| Compound | Symmetry | Theory | Remark | Energy per atom referenced to the P3121 structure [meV per atom] |
|---|---|---|---|---|
| fluorite-type SiO2 | Fm-3m | non-SCC DFTB (tight binding) | - | 1596 |
| mercury telluride | P3_221, #154 | PBE+D3 | doubtful: it includes the strain energy of another functional's geometry | -0.72 |
| rutile TiO2 | P42/mnm | SevenNet-0 (machine-learned potential) | - | -11.38 |
| selenium | Pbam, #55 | PET-OMat-S (machine-learned potential) | doubtful: it includes the strain energy of another functional's geometry | 146.6 |